Calculated properties

With DFT-LDA, we obtain for CuPbAsO4 in P-1 (+1.5% biaxial strain in the (001) plane) a theoretical E_g of 1.89 eV.
With r2SCAN meta-GGA, we obtain for NbHfSi in Ima2 (in the unit cell of HfWSi) a theoretical E_g of 0.00 eV.
As measured, InCuTe2 (I-42d) has a band gap of 0.95 eV (chalcopyrite, 298 K). Calculations on InCuTe2 in I-42d with DFT (PBEsol) (remark: doubtful: the gap is so narrow that the bands may be crossed or inverted) yield a theoretical E_g of 0.04 eV.
Measurements on unstrained Cu2O (cuprite, Pn-3m) find a band gap of 2.2 eV. Calculations on Cu2O in Pn-3m (+1% biaxial strain in the (110) plane) with PBE0 yield a theoretical E_g of 2.78 eV.
With evGW0@r2SCAN, we obtain for TiCdSeO6 in P312 a theoretical E_g of 3.76 eV.
With DFT (PBEsol), we obtain for quaternary Heusler SnNiCoMn (-1% equibiaxial strain in (001)) a theoretical E_g of 0.00 eV.
Calculations on WBaF6 in Fm-3m (uniaxial strain ∥ [001]: -2%) with r2SCAN+rVV10 yield a theoretical E_g of 0.00 eV.
With HSE06 hybrid DFT, we obtain for Cu2Sn3Al in Fmm2 a theoretical E_g of 0.00 eV.
With r2SCAN+D4+SOC, we obtain for In5As4Sb in R3m (at 0.5 GPa) a theoretical E_g of 0.00 eV.
With DFT (PBEsol), we obtain for PdPtGeSi in Pmn2_1 (in the unit cell of PtNiGeSi) a theoretical E_g of 0.00 eV.
With PBE0, we obtain for RuLaBa2O6 in R-3 (remark: not the ground state) a theoretical E_g of 3.00 eV.
With SCAN, we obtain for InAuHf in F-43m a theoretical E_g of 0.66 eV.
In experiments on unstrained GaAs (phase not stated), the band gap is 1.43 eV (near room temperature). Calculations on SC16 GaAs (uniaxial strain ∥ [001]: +1%) with HSE06 hybrid DFT yield a theoretical E_g of 0.00 eV.
Calculations on SnHg4Se5 in I4/mmm with mBEEF yield a theoretical E_g of 0.00 eV.
Calculations on CuCdOS in P4/nmm (+0.75% equibiaxial strain in (100)) with PBEsol+DMFT yield a theoretical E_g of 0.36 eV.
Calculations on Rh2AlSi in P4/mmm with HSE06 hybrid DFT yield a theoretical E_g of 0.00 eV.
With HSE06 hybrid DFT, we obtain for Al3InAs2Sb2 in R3m a theoretical E_g of 1.09 eV.
With GW (G₀W₀@HSE06), we obtain for AgCu3Cl4 in I-42m (+1.6% biaxial strain parallel to (001), zero out-of-plane strain) a theoretical E_g of 2.47 eV.
With HSE06 hybrid DFT, we obtain for Zn3BeSe4 in R3m a theoretical E_g of 2.76 eV.
Calculations on AlHg3La in I4mm (+1% biaxial strain parallel to (001), zero out-of-plane strain) with r2SCAN+SOC yield a theoretical E_g of 0.00 eV.
Calculations on LiCuAl2Se4 in I-42m with HSE06 hybrid DFT yield a theoretical E_g of 2.56 eV.
Calculations on PbGe2 in Cm with r2SCAN meta-GGA yield a theoretical E_g of 0.00 eV.
Calculations on SrSiO3 in Pm-3m (uniaxial strain ∥ [110]: -0.8%) with HSE06 hybrid DFT yield a theoretical E_g of 4.69 eV.
Calculations on MoGaB4 in P6/mmm with HSE06 hybrid DFT yield a theoretical E_g of 0.00 eV.
Calculations on Sr2CoZnO2Se2 in P3m1 (-1.5% uniaxial strain along [11-20]) with HSE06 hybrid DFT (remark: not the ground state) yield a theoretical E_g of 2.58 eV.
With HSE06 hybrid DFT, we obtain for Ga5HfTi2 in I4mm (in the unit cell of Sc2HfGa5) a theoretical E_g of 0.00 eV.
With DD-r2SCANH, we obtain for Zn2Mg2S3Te in Amm2 a theoretical E_g of 2.65 eV.
Calculations on MgCd2HgSeTe3 in Cm with AM05 yield a theoretical E_g of 0.44 eV.
Calculations on GaIn2Cd3P3Se3 in Cm (external pressure of 1 GPa) with HSE06 hybrid DFT yield a theoretical E_g of 1.49 eV.
Calculations on InCuTi in P6_3/mmc with AM05 yield a theoretical E_g of 0.00 eV.
With HSE06 hybrid DFT, we obtain for CdSrBaAs2 in Cmc2_1 (in the unit cell of BaSrMgAs2) a theoretical E_g of 1.24 eV.
Calculations on Sn2Ag4SeS3Te2 in P1 with HSE06 hybrid DFT yield a theoretical E_g of 1.11 eV.